Calculated properties

bare Pnma-NiSi(010) (shortest cell edge along b), surface Ni atom (bonded to 4 Si, and to Ga of the adsorbate; 0.1 Å above the adsorbate-free surface's top heavy atom) beside reacted GaEt3 (split into C2H5Ga (on Ni) and 2 × C2H5 (on Si)), at a coverage of 0.89/nm² / RPBE ΔSCF on r2SCAN+rVV10 geometries (remark: its lab check passed, but had no case like this; the thin slab distorts; the surface is metastable, as it has a lower form; other products may be lower) / Ni 2p3/2 binding energy shift relative to the substrate peak -0.41 eV